DFT results

Formula  Space group  System  Method  Result
NaLiFe<sub>2</sub>P<sub>2</sub>  P4mm, No. 99  (001) plane strained biaxially by -1%  revPBE  density of states within about 0.2 eV of the Fermi level 0.463 states/eV per atom
B<sub>6</sub>N<sub>5</sub>P  R32, No. 155  -  GFN1-xTB (tight binding)  volume 10.2 Å³/atom